Crystal	Symmetry	Functional	Result
HfCrP	Pnma	r²SCAN with spin–orbit coupling	magnetocrystalline anisotropy constant 0.87 MJ/m³; magnetic anisotropy ΔE 0.24 meV per magnetic atom
Co13Rh3	P-6m2	r²SCAN with spin–orbit coupling	magnetocrystalline anisotropy constant -0.44 MJ/m³; magnetic anisotropy ΔE -0.039 meV per magnetic atom
Fe2GeO5	Cmcm	r²SCAN with spin–orbit coupling	magnetocrystalline anisotropy constant 0.34 MJ/m³; magnetic anisotropy ΔE 0.095 meV per magnetic atom
FeCo4Ni4	I4/mmm	r²SCAN with spin–orbit coupling	magnetocrystalline anisotropy constant 1.01 MJ/m³; magnetic anisotropy ΔE 0.068 meV per magnetic atom; μ₀H_K 1.6 T; magnetic hardness parameter 0.73; theoretical maximum energy product 472 kJ/m³
Ti5CoSb3	P63/mcm	r²SCAN with spin–orbit coupling	magnetocrystalline anisotropy constant 0.0032 MJ/m³; magnetic anisotropy ΔE 0.0031 meV per magnetic atom
Mn3Ir4Al	Pmmm	r²SCAN with spin–orbit coupling	magnetocrystalline anisotropy constant 4.61 MJ/m³; magnetic anisotropy ΔE 1.1 meV per magnetic atom
Tl2SnVF6	Pmmn	r²SCAN with spin–orbit coupling	magnetocrystalline anisotropy constant 0.026 MJ/m³; magnetic anisotropy ΔE 0.030 meV per magnetic atom
MnC6O2N6H8	C2/m	r²SCAN with spin–orbit coupling	magnetocrystalline anisotropy constant 0.011 MJ/m³; magnetic anisotropy ΔE 0.017 meV per magnetic atom
CoPd4Ag	P4/mmm	r²SCAN with spin–orbit coupling	magnetocrystalline anisotropy constant 1.42 MJ/m³; magnetic anisotropy ΔE 0.78 meV per magnetic atom
Fe2Pd5Pt	Pbam	r²SCAN with spin–orbit coupling	magnetocrystalline anisotropy constant 0.078 MJ/m³; magnetic anisotropy ΔE 0.028 meV per magnetic atom; μ₀H_K 0.21 T; magnetic hardness parameter 0.34; theoretical maximum energy product 119 kJ/m³
Sc2MnAg	P4/mmm	r²SCAN with spin–orbit coupling	magnetocrystalline anisotropy constant -0.19 MJ/m³; magnetic anisotropy ΔE -0.093 meV per magnetic atom
NiPdPtCu	P4mm	r²SCAN with spin–orbit coupling	magnetocrystalline anisotropy constant -2.82 MJ/m³; magnetic anisotropy ΔE -0.93 meV per magnetic atom
manganese metal	R3c	r²SCAN with spin–orbit coupling	magnetocrystalline anisotropy constant 0.085 MJ/m³; magnetic anisotropy ΔE 0.0076 meV per magnetic atom
CrNiPd2	P4/mmm	r²SCAN with spin–orbit coupling	magnetocrystalline anisotropy constant 0.0098 MJ/m³; magnetic anisotropy ΔE 0.0017 meV per magnetic atom
Fe3Ni2Pt4	C2/m	r²SCAN with spin–orbit coupling	magnetocrystalline anisotropy constant 2.43 MJ/m³; magnetic anisotropy ΔE 0.37 meV per magnetic atom; μ₀H_K 5.0 T; magnetic hardness parameter 1.43; theoretical maximum energy product 296 kJ/m³
Ca2Co6P5	I4/mmm	r²SCAN with spin–orbit coupling	magnetocrystalline anisotropy constant -0.15 MJ/m³; magnetic anisotropy ΔE -0.080 meV per magnetic atom